Formula, Space group, Functional, Heat of formation [eV atom⁻¹], expt.
Ta3TiBa4O12, P4/mmm, DFT-r2SCAN, -3.23, -
Fe8Os8Al28Si3, P2, DFT-r2SCAN, -0.38, -
Mo2ScO6, P2_1, r2SCAN+U, -2.53, -
PrBO3, P-1, DFT-HSE06, -3.15, -
Ge2AsO6, P4_2/mnm, DFT-r2SCAN, -1.46, -
Lu4C3, I-43d, DFT-r2SCAN, -0.50, -
Mg4YKSe4S2, P-3m1, DFT-r2SCAN, -1.70, -
NiCs2O2, I4/mmm, r2SCAN+U, -1.26, -
Be4CuNi3, Im-3m, DFT-r2SCAN, -0.36, -
Zn3HgTe4, Pmn2_1, r2SCAN+rVV10, -0.43, -
Ba6O5, P4/mmm, optB86b-vdW, -2.46, -
GaCo4LiO8, P2_13, r2SCAN+U, -1.50, -
lutetium nickel borocarbide, I4/mmm, DFT-r2SCAN, -0.55, -
TaO, Pm-3m, DFT-r2SCAN, -2.16, -
Au2ZnSiTe4, I-4, DFT-r2SCAN, -0.16, -
SrBa2C6F5, P6_3/mmc, DFT-r2SCAN, -2.25, -
lithium chromate(V), P2/c, r2SCAN+U, -2.10, -
Hg2PoTe, Cmmm, r2SCAN+rVV10, -0.03, -
Sc3AlB4N2, R-3m, DFT-r2SCAN, -1.19, -
ZnSi3P2, I-4m2, DFT-r2SCAN, -0.21, -
K2SrV4O12, P4/nbm, DFT-r2SCAN, -2.69, -
SnPbS2, Pmc2_1, r2SCAN+rVV10, -0.60, -
lithiated spinel TiLiO2, -, DFT-r2SCAN, -2.83, -
Ge5Te6Cl8, P-3, r2SCAN+rVV10, -0.54, -
Ba6Gd2Os3O18, C2/m, DFT-r2SCAN, -2.54, -
Zn2CaGe2, I4/mmm, DFT-r2SCAN, -0.37, -
CaY2BiTe2, Immm, r2SCAN+rVV10, -1.52, -
TbNdCa3Te2Se3, R3m, r2SCAN+rVV10, -2.07, -
Tc3CO, P-3m1, DFT-r2SCAN, -0.53, -
Ti4Be4Pb2Sr3O17, C2, DFT-r2SCAN, -2.96, -
TlNaSb4, C2, r2SCAN+rVV10, -0.10, -
strontium hexaboride, Pm-3m, DFT-r2SCAN, -0.53, formation enthalpy = -50.4 kcal/mol (298 K)